DFT results

At the RPBE level, Cu diffusion along the coincidence interface of Ru(0001) with N-terminated WC-type TaN(0001) (16:13 coincidence cell, rotation angle 13.9°, TaN strained by 2.2% and 2.2%) (remark: the same calculation in r2SCAN missed its lab check; an idealized interface; not relaxed in its magnetic state) shows an Em of the Cu–vacancy complex on Ru sites, ∥ [21̄1̄0] of 1.94 eV and an Em of the Cu–vacancy complex on Ru sites, ∥ [011̄0] of 1.94 eV. At the DFT (PBEsol) level, Cu diffusion along the Σ7 (21-30)[0001] symmetric tilt grain boundary in hcp Ru (remark: the same calculation in r2SCAN missed its lab check; may depend on the cell's width) shows an Em of the Cu–vacancy complex on Ru sites, ∥ [0001] of 2.00 eV and a migration activation energy Em of interstitial(cy) Cu parallel to [45̄10] of 3.83 eV.